First-principles data

formula & symmetry & functional & result \\
\hline
SrIrZn3 & C2/m & DFT (r2SCAN) & reflectance at a wavelength of 450 nm 49 %; reflectance at a wavelength of 550 nm 53 %; reflectance at a wavelength of 633 nm 53 %; reflectance at a wavelength of 650 nm 53 % \\
BaBi2Se4 & Cmcm, no. 63 & DFT (r2SCAN) & r2SCAN gap without SOC 0.91 eV \\